Computed values

gaseous SiMe(NH2)2⁻, singlet, anion of: diamido(methyl)silicon by ωB97X-D3(BJ) -> internuclear separation R(Si–C) 1.937 Å, Si–N interatomic distance (central atom to ligand) 1.826 Å, carbon–silicon–nitrogen angle 95 °, angle N-Si-N 106 °
bare (110) face of molybdenum, reaction C2H3O* + H2O → C2H4O + OH* at a full inhibitor layer of acetic acid (bound by AcOH → C2H3O* + O* + ½ H2; 3.9 per nm²), 1.54 nm² surface unit cell by r²SCAN+rVV10 (remark: this method missed its lab check on layers' densities and losses) -> ETS − EIS, with the adsorbed state as initial state (IS) 0.78 eV, transition-state level, with the zero of energy at the separated reactants 0.26 eV, energy of the adsorbed products relative to the separated reactants -0.56 eV, energy of the separated products relative to the separated reactants 0.77 eV, E(separated products) − E(separated reactants), with the surface annealed 0.13 eV, by-product desorption energy 1.33 eV